Computed values

DFT-r2SCAN predicts that an O atom (bonded to 1 Ga and 2 Zn; 2.90 Å from the defect) at interstitial H (charge +1; as a hydroxyl; nearest metals Zn at 2.2 Å, Ga at 2.5 Å, Zn at 2.5 Å, Zn at 2.9 Å and Ga at 3.0 Å) in a-GaZnO (Ga:Zn = 1:2) (remark: such values missed their lab check; a learned potential made the glass) has a ¹⁷O quadrupolar coupling constant C_Q of 4.45 MHz and an electric-field-gradient (EFG) asymmetry η of 0.63.